Computed values

PBEsol predicts that tetragonal CdCuAgSiTe4 (I-4) (temperature: 300) has a κ_lat,c (300 K, BTE, PBEsol) of 2.22 W/m·K.